Simulation summary

Crystal	Symmetry	Case	experimental value	Theory	Remark	Result
ordered Hf<sub>0.125</sub>Zr<sub>0.125</sub>Ti<sub>0.75</sub>N	No. 38	-	-	r2SCAN	-	mean density of states in a window of roughly ±0.4 eV centred on E<sub>F</sub> 0.395 states/eV per atom; ΔE<sub>mix</sub> vs. Cmmm ZrTi<sub>3</sub>N<sub>4</sub> and Cmmm HfTi<sub>3</sub>N<sub>4</sub> -0.338 meV/atom
ZrSiTe	No. 129	-	a = 3.692 Å (tetragonal)	PBE+D3(BJ)	-	lattice parameter a 3.712 Å; cell parameter along the c axis 8.998 Å
TeS3	Im-3m	-	-	PBE	-	lattice parameter a 5.509 Å
TaVRu<sub>2</sub>	No. 123	-	-	r2SCAN	-	heat of formation -0.33 eV/atom
hexagonal-diamond Ge	P63/mmc	neutral F interstitial, 48-atom cell, from the pure elements	-	PBE	doubtful: it includes the strain energy of another functional's geometry	formation energy E<sub>f</sub> -2.12 eV
Pt<sub>4</sub>InSb	No. 12	-	-	PET-OMAD-S (machine-learned potential)	-	heat of formation -0.24 eV/atom
BaSr<sub>2</sub>Ti<sub>2</sub>SnO<sub>9</sub>	No. 156	-	-	HSEsol	-	calculated largest eigenvalue gap in the neighborhood of the Fermi level 3.944 eV; calculated electronic gap between occupied and empty levels 3.944 eV
(100)-oriented ordered SrZr<sub>0.5</sub>Ti<sub>0.5</sub>O<sub>3</sub> surface	No. 87	8.4-Å-thick slab	-	PBE	-	ionization potential 5.71 eV
Sr2MgB2O6	C2/m	(100) surface, 8.0 Å film	-	PBEsol	doubtful: it includes the strain energy of another functional's geometry	surface energy σ 0.97 J m-2
1T-NbSe2	P-3m1	-	-	PET-MAD-S 1.6 (machine-learned potential)	doubtful: it includes the strain energy of another functional's geometry	heat of formation -0.93 eV/atom
α′-Ag<sub>3</sub>In	-	point defect O<sub>i</sub><sup>0</sup>, supercell size: 32 atoms, chemical potential limit: In-rich	-	r2SCAN	doubtful: it includes the strain energy of another functional's geometry	formation energy E<sub>f</sub> -1.08 eV
InTe	No. 160	nanosheet, 2 monolayers	-	r2SCAN+D3(BJ)	doubtful	ionization potential 5.28 eV
Al<sub>2</sub>O<sub>3</sub>	No. 148	point defect v<sub>Al</sub><sup>0</sup> (site 3 of 3), 40 atoms per supercell	-	LDA	-	M<sub>tot</sub> per cell 3 Bohr magnetons; largest local magnetic moment (spin contribution) 0.602 Bohr magnetons
TiGeO<sub>4</sub>	No. 113	point defect O<sub>i</sub><sup>0</sup>, 24-site supercell, all Δμ = 0 relative to the elemental phases	-	PBEsol	doubtful: it includes the strain energy of another functional's geometry	formation energy E<sub>f</sub> 1.81 eV
MoO<sub>3</sub>-II	-	nanosheet, 1 monolayer	-	SCAN	doubtful: it includes the strain energy of another functional's geometry	heat of formation -2.08 eV/atom
(010)-oriented NbW surface	No. 65	11.2-Å-thick slab	-	PBE	doubtful: it includes the strain energy of another functional's geometry	surface energy σ 2.59 J m-2
(100)-oriented ZnO surface	No. 136	8.3-Å-thick slab	bulk ZnO (phase not stated): band gap = 3.37 eV (bulk literature value)	PBEsol	-	calculated band gap 1.09 eV
SnSi<sub>5</sub>	No. 156	point defect Sb<sub>Si</sub> (site 3 of 5), 1 in every 20 substituted	-	HSE03	doubtful	M<sub>tot</sub> per cell 0.000 Bohr magnetons; largest local magnetic moment (spin contribution) 0.000 Bohr magnetons
TaMoSe<sub>4</sub>	No. 59	nanosheet, 2 monolayers	-	PBE+D3(BJ)	-	WF 5.43 eV
ordered ZnTe<sub>0.25</sub>Se<sub>0.75</sub>	No. 215	-	-	PBEsol	-	incompressibility 61 GPa
Fe2Ni3	-	(100) film, about 7 Å thick ({211} on the underlying cubic axes), with Pt for the outermost Fe	-	PBEsol	-	mean density of states in a window of roughly ±0.2 eV centred on E<sub>F</sub> 1.160 states/eV per atom; spin polarization near E<sub>F</sub> -50.87 %; largest local magnetic moment (spin contribution) 2.645 Bohr magnetons
(110)-oriented chalcopyrite LiInTe<sub>2</sub> surface	-	13.8-Å-thick slab	-	revTPSS	-	ionization potential 5.69 eV
half-Heusler ScNiSb	-	point defect Ge<sub>Sb</sub>, 1 in every 8 substituted	-	PET-OMat-S (machine-learned potential)	-	substitution energy E<sub>sub</sub> 0.44 eV
In<sub>2</sub>Sn	-	thin (001)-oriented layer, t<sub>film</sub> ≈ 7 Å, surface ∥ parent {110}_tet, Cd replacing the outermost In	-	RPBE	-	mean density of states in a window of roughly ±0.2 eV centred on E<sub>F</sub> 0.522 states/eV per atom